Simulation summary

compound	space group	case	theory	electron affinity [eV]
BaCu2Ge2O7	Pnma	(011) surface, ending in half a plane of O over half a plane of O and Ge, from the bulk band edges	r2SCAN	4.68
Y4Zr3O12(10-2) surface	P1, triclinic	top layer 3 O, then 2 O, from the bulk band edges	r2SCAN	1.51
ordered AgGa0.5Al0.5O2(10-10) surface	P-3m1, trigonal	top layer AgO2, then GaAl, from the bulk band edges	HSE06	4.01
Y3CuSnS7(10-10) surface	P63, hexagonal	top layer half a layer of Cu, then S, from the bulk band edges	HSE06	3.93
Lu2Si2O7(011) surface	P21/c, monoclinic	top layer O, then Lu, O and O, from the bulk band edges	r2SCAN	1.23
Ba2MgSeO6(100) surface	Fm-3m, cubic	top layer O, then 2 Ba, from the bulk band edges	HSE06	1.79
ordered SrSn0.5Ge0.5Te2(001) surface	P2/m, monoclinic	top layer half a layer of SnGe, then 2 Te, from the bulk band edges	r2SCAN+rVV10	3.32
Zn3Ta2O8(11-1) surface	C2/c, monoclinic	top layer 2 O, then Zn and ZnTaO, from the bulk band edges	r2SCAN	3.63
NiCO3	R-3c	(01-18) surface, ending in O over NiCO, from the bulk band edges	HSE06	2.71
Mn(H2PO4)2·2H2O(100) surface	P21/c, monoclinic	top layer 2 H (out of H2O), then half a layer of O, H, O (out of H2O) and HO2, from the bulk band edges	HSE06	0.79
SrCaYBiO6	P-1	(010) surface, ending in O over O and Ca, from the bulk band edges	HSE06	3.48
BaZnOS(100) surface	Cmcm, orthorhombic	top layer BaZnOS, then BaZnOS, from the bulk band edges	r2SCAN	1.83
Sr3Ga3Ge2NbO14(10-10) surface	P321, trigonal	top layer O, then Sr, from the bulk band edges	r2SCAN	3.27
RbH2I3O9(001) surface	P1, triclinic	top layer IO (out of IO2), then H (out of HI) and O, from the bulk band edges	r2SCAN	2.29
cubic double perovskite Sr2GaSbO6(100) surface	-	top layer Sr2O2, then GaSbO4, from the bulk band edges	HSE06	2.12
Sr6ZrO8(100) surface	Fm-3m, cubic	top layer O, then Sr4O2, from the bulk band edges	HSE06	-0.42